## amorphous InGaZnO4 of low density (5.24 g/cm³), In atom (bonded to 5 O at 2.04 to 2.38 Å), defect-free, quenched sample 8
LAK on r2SCAN geometries results
remark: such values missed their lab check, which had only other elements; a learned potential made the glass
quadrupole coupling C_Q of ¹¹⁵In: -159 MHz